According to HSE06+D3(BJ), a neutral interstitial lithium atom (Li(i)) in Hf2ZrSnSe8 (P2/m, No. 10) (24-site supercell, all Δμ = 0 relative to the elemental phases) (remark: doubtful: it includes the strain energy of another functional's geometry) has an energy of formation of -2.38 eV.
According to r²SCAN+SOC, neutral calcium on the gold site (Ca(Au)) (3-fold site) in Ca2Au3Sn2 (C2/m, No. 12) (42-site supercell, all Δμ = 0 relative to the elemental phases) (remark: doubtful: it includes the strain energy of another functional's geometry) has an energy of formation of 0.84 eV.
According to BEEF-vdW, a neutral W vacancy (site 3 of 3) in Ta2W3S9Se (R3m) (45-atom cell, from the pure elements) (remark: doubtful: it includes the strain energy of another functional's geometry) has an energy of formation of 5.18 eV.
At the r2SCAN level, a neutral In vacancy (site 3 of 3) in In7AlP8 (Fmm2) (32-atom cell, from the pure elements) (remark: doubtful) shows an energy of formation of 4.78 eV.
According to r²SCAN+SOC, neutral tellurium on the tungsten site (Te(W)) (site 3 of 4) in W4STe7 (Cm, No. 8) (24-site supercell, all Δμ = 0 relative to the elemental phases) (remark: doubtful: it includes the strain energy of another functional's geometry) has an energy of formation of 3.31 eV.
At the PET-OMAD-S (machine-learned potential) level, a neutral N interstitial in Hf3CuZn8 (Cm) (36-atom cell, from the pure elements) shows an energy of formation of -0.88 eV.
According to OFR2, a neutral interstitial hydrogen atom (H(i)) in CdS (cadmium(II) sulfide) (R3m, No. 160) (S-rich limit, 24-atom supercell) (remark: doubtful: it includes the strain energy of another functional's geometry) has an energy of formation of 1.92 eV.
At the r²SCAN+rVV10 level, a neutral missing gold atom (v(Au)) (next to 6 Au, 2 Ga and 6 Mg) in Mg5Au6Ga (C2/m, No. 12) (24-site supercell, all Δμ = 0 relative to the elemental phases) (remark: doubtful: it includes the strain energy of another functional's geometry) shows an energy of formation of 0.87 eV.
At the rVV10 level, neutral barium on the calcium site (Ba(Ca)) (next to 12 Al, 3 Ba and 1 Ca) in BaCa3Al8 (R3m, No. 160) (48-site supercell, all Δμ = 0 relative to the elemental phases) (remark: doubtful: it includes the strain energy of another functional's geometry) shows an energy of formation of 0.32 eV.
At the rev-vdW-DF2 level, a neutral In vacancy (site 1 of 2) in Pd12AuIn3 (P4/mmm) (32-atom cell, from the pure elements) (remark: doubtful: it includes the strain energy of another functional's geometry) shows an energy of formation of 3.12 eV.
At the r²SCAN+rVV10 level, a neutral missing silver atom (v(Ag)) in Co5NiAgCu (P2, No. 3) (32-site supercell, all Δμ = 0 relative to the elemental phases) (remark: doubtful: it includes the strain energy of another functional's geometry) shows an energy of formation of 0.73 eV.
At the MS0 level, neutral aluminum on the iron site (Al(Fe)) (site 1 of 2) in UFe8Al4 (C2/m, No. 12) (26-site supercell, all Δμ = 0 relative to the elemental phases) (remark: doubtful: it includes the strain energy of another functional's geometry) shows an energy of formation of -0.02 eV.